In monomer at an A step (square microfacet) on Au(111) | r2SCAN+rVV10 | distance to the nearest Au atom (at the step's foot): 2.83 Å | Bader charge (at the step's foot): 0.65 e | magnitude of its Hirshfeld spin moment (at the step's foot): 0.00 μB